DFT results

WC predicts that tetragonal Au2TiAl (P4/mmm, No. 123) (remark: doubtful: the run may have ended in a false, metastable or unconverged electronic or spin state) has a total magnetic moment per atom of 0.0 μB/atom.

HISS predicts that tetragonal NaTbO2 (I41/amd, No. 141) (under biaxial strain of -0.5% in the (001) plane) has a total magnetic moment per atom of 1.5 μB/atom.

PBEsol+SOC predicts that tetragonal NaLaVO4 (P4/nmm, No. 129) (remark: not the ground state) has a total magnetic moment per atom of 0.1 μB/atom.

LDA+SOC predicts that monoclinic Ni6Au3Zn2Cu (C2/m, No. 12) has a total magnetic moment per atom of 0.1 μB/atom.

v2-sregTM gives tetragonal Sc2CoIn (P4/mmm, No. 123) a total magnetic moment per atom of 0.2 μB/atom.

GAM predicts that fluorite-type CrO2 has a total magnetic moment per atom of 0.7 μB/atom. When CrO2 (P42/mnm) is measured, the saturation moment per atom is 0.667 μB (0 K).

MS-PBEl predicts that perovskite RbVF3 has a total magnetic moment per atom of 0.0 μB/atom.

B1WC gives MnSiO3 (Pmma) (on the lattice of CuSiO3) a total magnetic moment per atom of 1.0 μB/atom.

HSEsol gives orthorhombic CaFe2Si2 (Fmmm, No. 69) a total magnetic moment per atom of 1.0 μB/atom.

mBEEF gives trigonal Mn2SiMoC4 (P3m1, No. 156) a total magnetic moment per atom of 0.8 μB/atom.

rVV10 gives trigonal MnSnTaS6 (P3m1, No. 156) a total magnetic moment per atom of 0.3 μB/atom.

revTPSS gives trigonal HfVBr6 (P-31m, No. 162) a total magnetic moment per atom of 0.0 μB/atom.

GGA-PBEsol gives TiFe2Co2Au (Imm2) (+2% biaxial strain in the (001) plane) (remark: doubtful) a total magnetic moment per atom of 1.0 μB/atom.

BEEF-vdW gives hexagonal NiCN2 (P-6m2, No. 187) (at 8 GPa) a total magnetic moment per atom of 0.0 μB/atom.

vdW-DF-cx+U+SOC predicts that orthorhombic PrIrPt (Imma, No. 74) (uniaxial strain ∥ [100]: -3%) has a total magnetic moment per atom of 0.7 μB/atom.

LDA predicts that cubic Pt7Ni (Fm-3m, No. 225) (remark: doubtful) has a total magnetic moment per atom of 0.2 μB/atom.

HISS gives tetragonal FePt2Cu (P4/mmm, No. 123) a total magnetic moment per atom of 1.0 μB/atom.

GGA-PBEsol predicts that cubic MoCu3 (Pm-3m, No. 221) (at the lattice parameters of MoZn3) has a total magnetic moment per atom of 0.4 μB/atom.

SOGGA11 predicts that tetragonal Ba2SrRuO6 (I4/m, No. 87) (under biaxial strain of -1% in the (001) plane) (remark: not the ground state) has a total magnetic moment per atom of 0.2 μB/atom.

LDA predicts that tetragonal LaCo2In2B (P4/mmm, No. 123) has a total magnetic moment per atom of 0.2 μB/atom.

HSE predicts that B2 NiMn (Pm-3m) (+4.5% uniaxial strain along [001], other dimensions held) has a total magnetic moment per atom of 2.5 μB/atom.

PBEsol+SOC predicts that rhombohedral FeIr4 (R-3m, No. 166) has a total magnetic moment per atom of 0.5 μB/atom.

vdW-DF-C09 gives Mn3ZnN antiperovskite a total magnetic moment per atom of 1.6 μB/atom.

HSE predicts that DyCoSi3 (I4mm) has a total magnetic moment per atom of 0.9 μB/atom.